First-principles data

An In atom (neighbours O at 2.01, 2.03 and 2.16 Å; H at 1.84 Å; nearest metal Zn at 3.27 Å; 1.84 Å from the defect) at an O vacancy holding two H (charge +2; as one H on metal and a hydroxyl; the missing O was bonded to 2 In and 1 Zn; nearest metals In at 2.1 Å, Zn at 2.1 Å, In at 2.2 Å, Ga at 2.9 Å and Zn at 3.4 Å) in amorphous InGaZnO₄ cooled from the melt at 3 K/ps was studied in HSE06 ΔSCF on r2SCAN geometries (remark: not checked against measurements; a learned potential made the glass; without the cell's charged background, about 0.2 eV higher per unit of positive charge), where its E_B(In 3d) − ⟨E_B(In 3d, defect-free film)⟩ equals 0.42 eV.